Simulation summary

* Ni(111) with adsorbed XeF₂ and no other surface species or termination layer, coverage 1.20 per nm², reacted: split into Xe (unbound) and 2 × F (on Ni), 2 Xe-F bonds opened: r²SCAN+rVV10 (remark: this method missed its lab check) reactive adsorption energy from the gas (negative if exothermic) -5.77 eV
* wurtzite ZnO (P6₃mc, #186), substitutional Mn on the Zn site (MnZn): r²SCAN with HSE06 band edges (remark: less sure for a partly filled d or f shell; the host's gap may be too narrow; this method missed its lab check) transition level above valence band (+2/+1) 0.65 eV, transition level below conduction band (+2/+1) 1.89 eV, transition level above valence band (+1/0) 1.41 eV, transition level below conduction band (+1/0) 1.13 eV
* MgO(100)-supported Ti_3 cluster (bare support), energetically preferred 3D or upright adsorption geometry: r²SCAN+rVV10 shortest Ti-Ti distance within the cluster 2.14 Å, shortest distance to a surface O atom 1.96 Å, net Bader charge on the cluster -0.01 e, net Hirshfeld spin moment on the cluster 2.0 μB, adhesion energy against the free cluster frozen in this shape (positive if bound) 2.90 eV
* amorphous InGaZnO4 (cooled at 270 K/ps), O vacancy (charge +1; the missing O was bonded to 1 In, 1 Ga and 2 Zn; nearest metals Ga at 1.8 Å, Zn at 2.1 Å, In at 2.3 Å, Zn at 2.7 Å and Ga at 3.5 Å): r²SCAN (remark: not checked against measurements; a learned potential made the glass; it may ionize in a larger cell; this form is never the stable one in HSE06) standard deviation of the whole ESR pattern from In, Ga and H hyperfine splittings 45.2 mT, standard deviation of the whole ESR pattern from In, Ga and H hyperfine splittings (without the nucleus that adds most) 19.7 mT, participation ratio of the spin (as a share of a cell of about 170 atoms) 0.059